{"compound": "amorphous mixed oxide of indium, gallium and zinc in the atomic proportions 1:3:6", "system": "Zn atom (bonded to 4 O; 3.69 Å from the defect) at interstitial H (charge -1; as H on metal; nearest metals Zn at 1.7 Å, Ga at 1.7 Å, Zn at 2.5 Å, Zn at 2.9 Å and Zn at 3.1 Å)", "method": "HSE06 on r²SCAN geometries", "remark": "such values missed their lab check; a learned potential made the glass; usually not the lowest form at this charge", "QCC C_Q for Zn-67 [MHz]": -16.4}
{"compound": "indium zinc oxide (amorphous, 1 In per 1 Zn)", "system": "Zn atom (bonded to 4 O at 1.93 to 2.08 Å), sample 5, generated by quenching, no defect introduced", "method": "HSE06 on r²SCAN geometries", "remark": "such values missed their lab check; a learned potential made the glass", "QCC C_Q for Zn-67 [MHz]": -17.9}
{"compound": "amorphous mixed oxide of indium, gallium and zinc in the atomic proportions 1:2:1", "system": "Zn atom (bonded to 4 O; 1.98 Å from the defect) at an O vacancy (charge +2; the missing O was bonded to 1 In and 2 Zn; nearest metals Zn at 2.0 Å, In at 2.0 Å, Zn at 2.1 Å, Ga at 3.5 Å and In at 3.7 Å)", "method": "LAK on r²SCAN geometries", "remark": "such values missed their lab check; a learned potential made the glass; includes a lasting rearrangement of the glass; the sign means little, as η is near 1", "QCC C_Q for Zn-67 [MHz]": 29.6}
{"compound": "amorphous In-Zn oxide (In:Zn = 1:3)", "system": "Zn atom (bonded to 4 O at 1.95 to 2.09 Å), defect-free, quenched sample 6", "method": "HSE06 on r²SCAN geometries", "remark": "such values missed their lab check; a learned potential made the glass", "QCC C_Q for Zn-67 [MHz]": 48.4}
{"compound": "indium zinc oxide (amorphous, 1 In per 5 Zn)", "system": "Zn atom (bonded to 4 O at 1.98 to 2.04 Å), sample 6, generated by quenching, no defect introduced", "method": "DFT (r2SCAN)", "remark": "such values missed their lab check; a learned potential made the glass", "QCC C_Q for Zn-67 [MHz]": 15.2, "quadrupolar asymmetry parameter ηQ": 0.82}
{"compound": "indium zinc oxide (amorphous, 1 In per 2 Zn)", "system": "Zn atom (bonded to 5 O; 3.55 Å from the defect) at interstitial H (charge -1; as a hydroxyl; nearest metals Zn at 2.2 Å, Zn at 2.4 Å, Zn at 2.5 Å, Zn at 2.5 Å and Zn at 2.6 Å)", "method": "LAK on r²SCAN geometries", "remark": "such values missed their lab check; a learned potential made the glass; it may ionize in a larger cell; metals trap two of the electrons, and in HSE06 such forms are almost never as stable as charge +1; includes a lasting rearrangement of the glass", "QCC C_Q for Zn-67 [MHz]": 17.9}
{"compound": "amorphous mixed oxide of indium, gallium and zinc in the atomic proportions 1:4:1", "system": "Zn atom (bonded to 4 O; to 5 O without the defect; 2.89 Å from the defect) at interstitial H (charge -1; as a hydroxyl; nearest metals Ga at 2.5 Å, Ga at 2.5 Å, Ga at 2.7 Å, Ga at 2.9 Å and Zn at 2.9 Å)", "method": "LAK on r²SCAN geometries", "remark": "such values missed their lab check; a learned potential made the glass; metals trap two of the electrons, and in HSE06 such forms are almost never as stable as charge +1; includes a lasting rearrangement of the glass", "QCC C_Q for Zn-67 [MHz]": -17.0}
{"compound": "gallium zinc oxide (amorphous, 1 Ga per 1 Zn)", "system": "Zn atom (bonded to 4 O; 3.83 Å from the defect) at an O vacancy holding one H (charge +1; as H on metal; the missing O was bonded to 2 Ga and 1 Zn; nearest metals Ga at 1.8 Å, Zn at 2.0 Å, Ga at 2.8 Å, Ga at 3.5 Å and Ga at 3.6 Å)", "method": "DFT (r2SCAN)", "remark": "such values missed their lab check; a learned potential made the glass", "QCC C_Q for Zn-67 [MHz]": 15.8, "quadrupolar asymmetry parameter ηQ": 0.22}
{"compound": "amorphous In-Ga-Zn oxide (In:Ga:Zn = 5:1:6)", "system": "Zn atom (bonded to 4 O; 3.54 Å from the defect) at an O vacancy with one H 3.7 Å away (charge -1; as H on metal; the missing O was bonded to 2 In and 2 Zn; the metals nearest to the vacant site are Zn at 1.8 Å, In at 2.0 Å, Zn at 2.3 Å, In at 2.7 Å and In at 3.4 Å)", "method": "LAK on r²SCAN geometries", "remark": "such values missed their lab check; a learned potential made the glass; it may ionize in a larger cell; metals trap two of the electrons, and in HSE06 such forms are almost never as stable as charge +1", "QCC C_Q for Zn-67 [MHz]": 13.6}
{"compound": "gallium zinc oxide (amorphous, 2 Ga per 1 Zn)", "system": "Zn atom (bonded to 4 O; 3.76 Å from the defect) at an O vacancy with one H 4.1 Å away (charge -1; as H on metal; the missing O was bonded to 2 Ga and 1 Zn; the metals nearest to the vacant site are Zn at 1.3 Å, Ga at 1.4 Å, Ga at 2.5 Å, Ga at 3.3 Å and Ga at 3.7 Å)", "method": "HSE06 on r²SCAN geometries", "remark": "such values missed their lab check; a learned potential made the glass; metals trap two of the electrons; includes a lasting rearrangement of the glass", "QCC C_Q for Zn-67 [MHz]": -27.9}
{"compound": "gallium zinc oxide (amorphous, 1 Ga per 5 Zn)", "system": "Zn atom (bonded to 5 O; 2.27 Å from the defect) at interstitial H (charge -1; as a hydroxyl; nearest metals Zn at 2.3 Å, Zn at 2.3 Å, Zn at 2.4 Å, Zn at 2.4 Å and Zn at 2.5 Å)", "method": "HSE06 on r²SCAN geometries", "remark": "such values missed their lab check; a learned potential made the glass; it may ionize in a larger cell; metals trap two of the electrons, and in HSE06 such forms are almost never as stable as charge +1; includes a lasting rearrangement of the glass", "QCC C_Q for Zn-67 [MHz]": 16.8}
{"compound": "amorphous InGaZnO4 (cooled at 3 K/ps)", "system": "Zn atom (bonded to 5 O at 1.97 to 2.21 Å), defect-free, quenched sample 6", "method": "HSE06 on r²SCAN geometries", "remark": "such values missed their lab check; a learned potential made the glass", "QCC C_Q for Zn-67 [MHz]": 12.2}
{"compound": "gallium zinc oxide (amorphous, 1 Ga per 2 Zn)", "system": "Zn atom (bonded to 4 O and 1 H; to 4 O without the defect; 1.97 Å from the defect) at interstitial H (charge -1; as H on metal; nearest metals Zn at 1.6 Å, Zn at 2.0 Å, Zn at 2.4 Å, Ga at 2.5 Å and Ga at 2.9 Å)", "method": "HSE06 on r²SCAN geometries", "remark": "such values missed their lab check; a learned potential made the glass; usually not the lowest form at this charge; includes a lasting rearrangement of the glass", "QCC C_Q for Zn-67 [MHz]": -26.8}
{"compound": "amorphous mixed oxide of indium, gallium and zinc in the atomic proportions 2:1:3", "system": "Zn atom (neighbours O at 1.93, 1.94, 1.98 and 2.43 Å; nearest metal Zn at 2.92 Å; 3.85 Å from the defect) at an O vacancy (charge +2; the missing O was bonded to 3 In and 1 Zn; nearest metals Zn at 2.1 Å, In at 2.2 Å, In at 2.4 Å, In at 2.6 Å and In at 3.5 Å)", "method": "LAK on r²SCAN geometries", "remark": "such values missed their lab check; a learned potential made the glass; includes a lasting rearrangement of the glass", "QCC C_Q for Zn-67 [MHz]": 41.0, "quadrupolar asymmetry parameter ηQ": 0.16}
{"compound": "amorphous In-Zn oxide (In:Zn = 2:1)", "system": "Zn atom (bonded to 4 O; 2.17 Å from the defect) at interstitial H (charge -1; as a hydroxyl; nearest metals Zn at 2.2 Å, In at 2.3 Å, In at 2.4 Å, In at 2.6 Å and Zn at 2.7 Å)", "method": "DFT (r2SCAN)", "remark": "such values missed their lab check; a learned potential made the glass; it may ionize in a larger cell; metals trap two of the electrons, and in HSE06 such forms are almost never as stable as charge +1; includes a lasting rearrangement of the glass", "QCC C_Q for Zn-67 [MHz]": 26.2, "quadrupolar asymmetry parameter ηQ": 0.12}
{"compound": "amorphous mixed oxide of indium, gallium and zinc in the atomic proportions 1:1:2", "system": "Zn atom (neighbours O at 1.87, 1.87 and 1.92 Å; nearest metal Zn at 2.83 Å; 2.45 Å from the defect) at an O vacancy (charge +2; the missing O was bonded to 2 In, 1 Ga and 1 Zn; nearest metals In at 2.3 Å, Zn at 2.5 Å, Ga at 2.8 Å, In at 2.8 Å and Ga at 3.0 Å)", "method": "LAK on r²SCAN geometries", "remark": "such values missed their lab check; a learned potential made the glass", "QCC C_Q for Zn-67 [MHz]": 60.2, "quadrupolar asymmetry parameter ηQ": 0.09}
{"compound": "amorphous mixed oxide of indium, gallium and zinc in the atomic proportions 3:1:1", "system": "Zn atom (bonded to 4 O at 1.96 to 2.11 Å), sample 7, generated by quenching, no defect introduced", "method": "HSE06 on r²SCAN geometries", "remark": "such values missed their lab check; a learned potential made the glass", "QCC C_Q for Zn-67 [MHz]": 23.1}